Calculated properties

With r2SCAN+rVV10, we obtain for amorphous Si0.79B0.13Mg0.08O0.587N0.845 (remark: a learned potential made the glass) a mass density (ρ) of 2.682 g/cc, a tensile modulus of 160.075 GPa, a mean cationic coordination number ⟨CN⟩ of 3.903, an average bond length d_avg of 1.716 Å and an E_form of -1.715 eV atom⁻¹.

Calculations on amorphous 41.8Nb2O5-25.5TiO2-18.4BaO-14.2SiO2 (mol%) with DFT-r2SCAN (remark: a learned potential made the glass) yield a static dielectric constant of 23.231.

With r2SCAN with HSE06's shift, we obtain for amorphous Ge14Te73Se13 (remark: a learned potential made the glass; this method failed a lab check: Tauc gap, between like materials) a calculated Tauc gap of 0.696 eV.

With r2SCAN+rVV10, we obtain for amorphous Ge33Te49S18 (remark: a learned potential made the glass) a phonon heat capacity C_v(100 K) in the harmonic approximation of 0.192 J/g·K, a phonon heat capacity C_v(150 K) in the harmonic approximation of 0.225 J/g·K, a phonon heat capacity C_v(200 K) in the harmonic approximation of 0.242 J/g·K, a phonon heat capacity C_v(250 K) in the harmonic approximation of 0.251 J/g·K, a phonon heat capacity C_v(300 K) in the harmonic approximation of 0.256 J/g·K and a phonon heat capacity C_v(400 K) in the harmonic approximation of 0.262 J/g·K.

With DFT-r2SCAN, we obtain for amorphous 81SiO2-12.5Li2O-6.5Y2O3 (mol%) (remark: a learned potential made the glass) a static dielectric constant of 6.152.

With r2SCAN+rVV10, we obtain for amorphous Zn73Hf20Ga7 oxide (remark: a learned potential made the glass; this method failed its lab check; its conductivities tend to be low) an Allen–Feldman thermal conductivity κ_AF at T = 600 K of 0.811 W/mK.

With r2SCAN with HSE06's shift, we obtain for amorphous Sb22Ge7Te71 (remark: a learned potential made the glass) a refractive index at 1550 nm of 4.883.

With r2SCAN+rVV10, we obtain for amorphous Sb33Ge30S37 (remark: a learned potential made the glass; this method failed its lab check; its conductivities tend to be low) an Allen–Feldman thermal conductivity κ_AF at T = 100 K of 0.160 W/mK, an Allen–Feldman thermal conductivity κ_AF at T = 150 K of 0.171 W/mK, an Allen–Feldman thermal conductivity κ_AF at T = 200 K of 0.176 W/mK, an Allen–Feldman thermal conductivity κ_AF at T = 250 K of 0.179 W/mK, an Allen–Feldman thermal conductivity κ_AF at T = 400 K of 0.182 W/mK and an Allen–Feldman thermal conductivity κ_AF at T = 500 K of 0.183 W/mK.